Calculated properties

crystal  symmetry  method  result
chromium oxide Cr3O4  #141  r2SCAN+U  energy offset ΔE to the next same-spin valence band 0.05 eV
SrCuZn3 intermetallic  #63  r²SCAN  hyperbolic window width 0.00 eV; absorptive part ε_2 of the interband dielectric function averaged from 800 to 2500 nm 42